hexagonal NaTlSe2 (space group P-6m2) | PET-OMAD-S (machine-learned potential) | elastic constant C44 4.13 GPa | Poisson's ratio (Hill average) 0.392 | longitudinal speed of sound in a polycrystal 2.271 km/s | transverse speed of sound in a polycrystal 0.956 km/s | elastic Debye temperature 105.6 K
tetragonal TaRh2Ni (space group P4/mmm) | PET-OMat-S (machine-learned potential) (remark: without LO-TO splitting) | top optical phonon 224 cm⁻¹
tetragonal HfRuN (space group P4/nmm) | WC | energy of formation -1.29 eV per atom
rhombohedral BaPbTe2 (space group R-3m) | LDA | volume 36.5 Å³ per atom
cotunnite SrF2 | HSE06 | computed band gap 9.41 eV
cubic TiPdZnIn (space group F-43m) | LDA | density of states within about 0.2 eV of the Fermi level 0.526 states/eV per atom | mean Fermi velocity 3.885 10⁵ m/s
tetragonal Ca4La4IrRu (space group I4/mmm), -0.5% biaxial strain in the (001) plane | r²SCAN (remark: without LO-TO splitting) | top optical phonon 208 cm⁻¹
triclinic Ba2AlGa3O8 (space group P1) | PBEsol | shear modulus (Hill average) 34.68 GPa | Young's modulus (Hill average) 90.29 GPa | highest zone-centre vibration of the computed cell 821.2 cm⁻¹ | Poisson's ratio (Hill average) 0.302 | longitudinal speed of sound in a polycrystal 4.988 km/s | transverse speed of sound in a polycrystal 2.658 km/s
NbRh2Al3 (space group P4/mmm) | PET-MAD-S 1.6 (machine-learned potential) | shear modulus (Hill average) 89.49 GPa | Young's modulus (Hill average) 227.7 GPa | elastic constant C11 289.4 GPa | elastic constant C12 89.54 GPa | elastic constant C13 122.1 GPa | elastic constant C33 253.7 GPa
LaYOs4 (space group F-43m) | SevenNet-0 (machine-learned potential) | volume 18.8 Å³ per atom
RbLaIn2Cl6 (space group R3) | HSE06 | bulk modulus 10 GPa
MgCd2Sn (space group P4/mmm) | PET-OMAD-S (machine-learned potential) (remark: without LO-TO splitting) | top optical phonon 189 cm⁻¹